First-principles data

## low-density a-InGaZnO4 (ρ = 5.53 g/cm³), O atom (bonded to 2 Ga and 1 Zn; 2.44 Å from the defect) at interstitial H (charge +1; as a hydroxyl; nearest metals In at 2.6 Å, Ga at 2.6 Å, In at 3.0 Å, Ga at 3.0 Å and Zn at 3.5 Å)
r2SCAN results
remark: such values missed their lab check; a learned potential made the glass; includes a lasting rearrangement of the glass
¹⁷O NMR quadrupolar coupling parameter C_Q: 4.91 MHz
EFG tensor asymmetry: 0.44

## amorphous indium gallium zinc oxide with an atomic ratio of In:Ga:Zn = 3:1:2, In atom (bonded to 5 O; to 6 O without the defect; 2.45 Å from the defect) at an O vacancy (charge +2; the missing O was bonded to 3 In and 1 Ga; nearest metals Ga at 2.2 Å, In at 2.3 Å, In at 2.4 Å, In at 2.5 Å and Zn at 3.2 Å)
LAK on r²SCAN geometries results
remark: such values missed their lab check, which had only other elements; a learned potential made the glass
QCC C_Q for In-115: 160 MHz